DFT results

With DFT-HSE06, we obtain for the point defect Sn_Si in cubic perovskite O₃SiSr (1/8 substitution) a calculated maximum bandgap in the neighbourhood of the Fermi energy of 4.290 eV and a calculated E_LUMO − E_HOMO of 4.290 eV.
With r²SCAN+rVV10, we obtain for the neutral point defect V_Tl (site 2 of 2) in ordered Cs₀.₅Rb₀.₅TlI₂ in P2/m (cell size N_atoms = 32) a calculated maximum bandgap in the neighbourhood of the Fermi energy of 3.186 eV and a calculated E_LUMO − E_HOMO of 0.000 eV.
Calculations on Cd₄Se₂Te₅Zn₃ in R3m with DFT-PBEsol yield a calculated maximum bandgap in the neighbourhood of the Fermi energy of 0.318 eV and a calculated E_LUMO − E_HOMO of 0.318 eV.
Calculations on the neutral point defect V_S (3-fold site) in CaCd₂Cs₂S₄ in C2/m (cell size N_atoms = 36) with DFT-HSE06 yield a calculated maximum bandgap in the neighbourhood of the Fermi energy of 2.504 eV and a calculated E_LUMO − E_HOMO of 2.504 eV.
With r²SCAN+rVV10, we obtain for the neutral point defect Hᵢ in Cl₆LiOs in C2/m (cell size N_atoms = 32) a calculated maximum bandgap in the neighbourhood of the Fermi energy of 0.655 eV and a calculated E_LUMO − E_HOMO of 0.000 eV.
Calculations on the point defect Te_S in ordered Mg₀.₇₅Cd₀.₂₅S in P-43m (1/16 substitution) with AM05 yield a calculated maximum bandgap in the neighbourhood of the Fermi energy of 2.270 eV and a calculated E_LUMO − E_HOMO of 2.270 eV.
Calculations on the neutral point defect Heᵢ in AuCsPRb in Ama2 (cell size N_atoms = 32) with DFT-PBEsol yield a calculated maximum bandgap in the neighbourhood of the Fermi energy of 0.847 eV and a calculated E_LUMO − E_HOMO of 0.847 eV.
With DFT-PBEsol, we obtain for MnN₃Sr₃ in Cmcm (remark: doubtful) a calculated maximum bandgap in the neighbourhood of the Fermi energy of 0.393 eV.